First-principles data

Cu2GdO4 in C2/c, No. 15 by r²SCAN -> electron mass (at 17° from c) 0.72 m_e, electron mass (along b) 0.88 m_e, electron mass (at 17° from the normal to the bc plane) 8.3 m_e
Ca8ZnCo3Si8O28 in P-4 by r²SCAN+U -> electron mass (in the ab plane) 0.47 m_e, electron mass (along c) 0.55 m_e